crystal & system & theory & remark & result \\
\hline
As-for-Si substitution at the coincidence interface of TiN(001) on tetragonal MoSi2(110) & Γ = 1/1.06 atoms/nm², 6:12 interface supercell, twisted by 1.7°, TiN lattice strained 2.7% and -3.8% & PBEsol & not checked against measurements; an idealized interface, with no sites tried inside the TiN & minimum segregation energy over all sites, relative to a substitutional site in bulk MoSi2 (negative if bound) -0.64 eV \\
Mn substituting for Si at the coincidence interface of tetragonal MoSi2(110) with O-terminated α-quartz SiO2(0001) & Γ = 1/1.59 atoms/nm², 9:7 interface supercell, twisted by 19°, SiO2 lattice strained 4.4% and 4% & RPBE & not checked against measurements; an idealized interface, with no sites tried inside the SiO2; the partner has distorted & minimum segregation energy over all sites, relative to a substitutional site in bulk MoSi2 (negative if bound) -1.20 eV \\
W substituting for Mo at the (114)[1-10] symmetric tilt grain boundary in C11b MoSi2 & one solute atom per 0.81 nm² & RPBE & not checked against measurements & minimum segregation energy over all sites, relative to a substitutional site in bulk MoSi2 (negative if bound) 0.01 eV \\
substitutional Al on a Mo site at the tetragonal MoSi2(110)/bilayer-graphene coincidence interface & solute at the most compressed Mo position (substitutional), 0.71 nm² per solute, 4:13 matched surface cells, 13.9° in-plane twist, 2.1% and 1.8% strain on graphene & r²SCAN+rVV10 & not checked against measurements; an idealized interface, with no sites tried inside the graphene & ΔE_seg from a substitutional site in bulk MoSi2 (negative = attractive) -0.67 eV \\
tetragonal MoSi2(110)/β-Si3N4(0001) coincidence interface with Cu substituting for Mo & Γ = 1/0.53 atoms/nm², 3:1 interface supercell, twisted by 29.9°, Si3N4 lattice strained 3.1% and 2.8% & r2SCAN & not checked against measurements; an idealized interface, with no sites tried inside the Si3N4 & minimum segregation energy over all sites, relative to a substitutional site in bulk MoSi2 (negative if bound) -3.50 eV \\